First-principles data

compound  case  method  total magnetic moment per atom [μB/atom]
K2VBr6  (111) film, about 12 Å thick (on the ordered crystal's own axes), with Rb for the outermost K  HSE  0.11